According to r2SCAN+U, CrInO4 in Cmmm has a bulk modulus B_0 of 202 GPa.
According to r2SCAN+rVV10, Cd24Hg7RuTe32 in P-43m has a bulk modulus B_0 of 43 GPa.
At the DFT-r2SCAN level, Ag2CdS3SeSi in Cm shows a bulk modulus B_0 of 59 GPa.
According to r2SCAN+rVV10, Ba3N in P63/mcm has a bulk modulus B_0 of 14 GPa.